First-principles data

Q: What does r2SCAN+rVV10 give for a supported Pd_3 cluster on a single layer of MoTe2 (minimum-energy piled-up or vertical arrangement)?
A: The minimum Pd-Pd interatomic distance in the cluster is 2.55 Å, the closest contact with a surface Te atom is 2.50 Å, the cluster net charge from Bader analysis is -0.25 e, the μ_spin(cluster), Hirshfeld is 1.9 Bohr magnetons and the metal–support adhesion energy of the whole cluster, with the free cluster held in its adsorbed shape (positive if bound) is 2.62 eV.

Task: estimate the r2SCAN+rVV10 result for a 3-atom Pd cluster on TiN(111), with a full layer of F in the places of the next N (lowest flat-lying form) (remark: an idealized termination).
Answer: minimum Pd-Pd interatomic distance in the cluster 2.46 Å, closest contact with a surface F atom 3.04 Å, cluster net charge from Bader analysis 0.04 e, μ_spin(cluster), Hirshfeld 1.9 Bohr magnetons and metal–support adhesion energy of the whole cluster, with the free cluster held in its adsorbed shape (positive if bound) 0.59 eV

Task: estimate the r2SCAN+rVV10 result for Pd_4/1T-SnS2 (monolayer) (lowest-energy structure lying parallel to the surface) (remark: the flat form isn't level).
Answer: minimum Pd-Pd interatomic distance in the cluster 2.70 Å, closest contact with a surface S atom 2.29 Å, cluster net charge from Bader analysis 0.43 e, μ_spin(cluster), Hirshfeld 0.0 Bohr magnetons and metal–support adhesion energy of the whole cluster, with the free cluster held in its adsorbed shape (positive if bound) 9.68 eV

Task: estimate the r2SCAN+rVV10 result for a 5-atom Pd cluster on Ir(111) (lowest heaped or upright form).
Answer: minimum Pd-Pd interatomic distance in the cluster 2.62 Å, closest contact with a surface Ir atom 2.57 Å, cluster net charge from Bader analysis 0.04 e, μ_spin(cluster), Hirshfeld 0.0 Bohr magnetons and metal–support adhesion energy of the whole cluster, with the free cluster held in its adsorbed shape (positive if bound) 10.95 eV